Calculated properties

Task: estimate the PBEsol result for a neutral Ga-on-Sb antisite defect (site 1 of 2) in Ga7As5Sb2 (No. 1) (28-site supercell, all Δμ = 0 relative to the elemental phases) (remark: doubtful).
Answer: E_form 1.09 eV